Simulation summary

- clean C54 TiSi2(001) surface, surface Ti atom (bonded to 8 Si, and to F of the adsorbate; 0.1 Å above the adsorbate-free surface's top heavy atom) beside intact adsorbed WF6, surface coverage 0.64 nm⁻²: RPBE ΔSCF on r2SCAN+rVV10 geometries (remark: its lab check passed, but had no case like this; the thin slab distorts; the surface is metastable, as it has a lower form; at best metastable, as a reacted form is lower) Ti 2p3/2 relative binding energy (substrate line set to zero) 0.86 eV
- clean TiN(100), surface Ti atom (bonded to 5 N, and to S of the adsorbate; 0.1 Å below the adsorbate-free surface's top heavy atom) beside intact adsorbed PhSH, surface coverage 0.86 nm⁻²: PBEsol ΔSCF on r2SCAN+rVV10 geometries (remark: its lab check passed, but had no case like this) Ti 2p3/2 relative binding energy (substrate line set to zero) 0.04 eV